## amorphous In-Zn oxide (In:Zn = 1:3), Zn atom (neighbours O at 1.83, 1.86 and 1.97 Å; nearest metal Zn at 2.91 Å; 2.24 Å from the defect) at an O vacancy (charge +2; the missing O was bonded to 1 In and 3 Zn; nearest metals Zn at 2.2 Å, Zn at 2.4 Å, Zn at 2.4 Å, In at 2.6 Å and Zn at 3.1 Å)
HSE06 on r²SCAN geometries results
remark: such values missed their lab check; a learned potential made the glass
⁶⁷Zn quadrupole coupling constant (C_Q): 52.8 MHz
EFG asymmetry parameter η: 0.69

## amorphous oxide of Ga and Zn in the atomic ratio 1:1, Zn atom (bonded to 5 O; to 4 O without the defect; 2.58 Å from the defect) at interstitial H (charge -1; as a hydroxyl; nearest metals Ga at 2.5 Å, Zn at 2.6 Å, Zn at 2.8 Å, Zn at 2.8 Å and Ga at 3.1 Å)
LAK on r²SCAN geometries results
remark: such values missed their lab check; a learned potential made the glass; metals trap two of the electrons; includes a lasting rearrangement of the glass
⁶⁷Zn quadrupole coupling constant (C_Q): 28.4 MHz

## In-Ga-Zn oxide (amorphous, 2:1:3 metal atomic ratio), Zn atom (bonded to 4 O; 3.99 Å from the defect) at an O vacancy holding one H (charge -1; as H on metal; the missing O was bonded to 2 In, 1 Ga and 1 Zn; nearest metals In at 2.0 Å, In at 2.2 Å, Zn at 2.5 Å, Ga at 3.0 Å and Zn at 3.1 Å)
HSE06 on r²SCAN geometries results
remark: such values missed their lab check; a learned potential made the glass; metals trap two of the electrons, and in HSE06 such forms are almost never as stable as charge +1
⁶⁷Zn quadrupole coupling constant (C_Q): -15.5 MHz

## In-Ga-Zn oxide (amorphous, 1:1:2 metal atomic ratio), Zn atom (bonded to 5 O; 2.60 Å from the defect) at interstitial H (charge -1; as a hydroxyl; nearest metals Zn at 2.5 Å, Ga at 2.5 Å, Zn at 2.6 Å, Ga at 2.7 Å and Zn at 2.8 Å)
DFT-r2SCAN results
remark: such values missed their lab check; a learned potential made the glass; metals trap two of the electrons, and in HSE06 such forms are almost never as stable as charge +1; includes a lasting rearrangement of the glass; the sign means little, as η is near 1
⁶⁷Zn quadrupole coupling constant (C_Q): -23.2 MHz
EFG asymmetry parameter η: 0.95

## amorphous oxide of Ga and Zn in the atomic ratio 2:1, Zn atom (bonded to 4 O; 3.42 Å from the defect) at interstitial H (charge -1; as a hydroxyl; nearest metals Ga at 2.4 Å, Ga at 2.5 Å, Ga at 2.6 Å, Ga at 2.8 Å and Zn at 3.0 Å)
LAK on r²SCAN geometries results
remark: such values missed their lab check; a learned potential made the glass; metals trap two of the electrons; includes a lasting rearrangement of the glass
⁶⁷Zn quadrupole coupling constant (C_Q): 24.7 MHz

## amorphous oxide of Ga and Zn in the atomic ratio 1:5, Zn atom (bonded to 5 O; 3.85 Å from the defect) at an O vacancy with one H 2.6 Å away (charge -1; as H on metal; the missing O was bonded to 1 Ga and 2 Zn; the metals nearest to the vacant site are Zn at 1.4 Å, Zn at 1.5 Å, Zn at 1.8 Å, Ga at 2.5 Å and Zn at 2.9 Å)
HSE06 on r²SCAN geometries results
remark: such values missed their lab check; a learned potential made the glass; it may ionize in a larger cell; metals trap two of the electrons, and in HSE06 such forms are almost never as stable as charge +1; the sign means little, as η is near 1
⁶⁷Zn quadrupole coupling constant (C_Q): 12.3 MHz

## amorphous oxide of In and Zn in the atomic ratio 1:5, Zn atom (bonded to 4 O at 1.93 to 2.20 Å), defect-free, quenched sample 5
LAK on r²SCAN geometries results
remark: such values missed their lab check; a learned potential made the glass; the sign means little, as η is near 1
⁶⁷Zn quadrupole coupling constant (C_Q): 28.3 MHz

## amorphous In-Ga-Zn oxide (In:Ga:Zn = 5:1:6), Zn atom (bonded to 4 O; 3.78 Å from the defect) at an O vacancy (charge +2; the missing O was bonded to 4 Zn; nearest metals Zn at 2.0 Å, Zn at 2.1 Å, Zn at 2.1 Å, Zn at 2.3 Å and Ga at 3.3 Å)
HSE06 on r²SCAN geometries results
remark: such values missed their lab check; a learned potential made the glass
⁶⁷Zn quadrupole coupling constant (C_Q): 20.7 MHz